1. AlGa2N3 [P63mc]: PET-OMAD-S (machine-learned potential) formation energy -0.90 eV per atom